First-principles data

Q: What does DFT-PBEsol give for tetragonal Ba2IrO4 in I4/mmm, #139 (+1% biaxial strain parallel to (001))?
A: The cell volume per atom is 15 Å³/atom.